According to DFT (PBEsol), MoW2N6 (space group C222) has a transverse speed of sound in a polycrystal of 2.130 km/s and an elastic Debye temperature of 261.4 K.

At the DFT (PBEsol) level, Hf3Mg2 (space group R-3m) shows an elastic constant C33 of 170.2 GPa, an elastic constant C44 of 40.85 GPa, a Poisson's ratio (Hill average) of 0.349, a longitudinal speed of sound in a polycrystal of 3.625 km/s, a transverse speed of sound in a polycrystal of 1.745 km/s and an elastic Debye temperature of 212.0 K.

According to r²SCAN+SOC, L12-ordered CoPt3 (+1.5% biaxial strain in the (001) plane) has a density of states within about 0.2 eV of the Fermi level of 0.790 states/eV per atom, a largest spin moment on one atom of 2.273 μB and a largest orbital moment on one atom, in size of 0.073 μB. In experiments on unstrained CoPt3 (L1_2 ordered, Pm-3m), the ordered moment is 1.64 μB (for Co, bulk, chemically ordered, polarized neutron scattering).

At the DFT (PBEsol) level, ordered Ga0.2Sc0.4Al0.4N (space group C2) shows a transverse speed of sound in a polycrystal of 4.080 km/s and an elastic Debye temperature of 594.2 K.

At the DFT (r2SCAN) level, RaZrO3 (space group Pm-3m) shows a calculated band gap of 3.72 eV.

At the DFT (PBEsol) level, Nd3SnN (space group Pm-3m) shows a calculated band gap of 0.00 eV.

At the DFT (PBEsol) level, Ti3MoCu2 (space group P4/mmm) shows a resistivity times mean free path, ρλ (in the basal plane) of 7.831 10⁻¹⁶ Ω m², a resistivity times mean free path, ρλ (along c) of 13.33 10⁻¹⁶ Ω m², a Poisson's ratio (Hill average) of 0.365, a longitudinal speed of sound in a polycrystal of 5.496 km/s, a transverse speed of sound in a polycrystal of 2.530 km/s and an elastic Debye temperature of 348.4 K.

According to DFT (PBEsol), KLiHgTe2 (space group I-4m2) has a calculated band gap of 0.52 eV.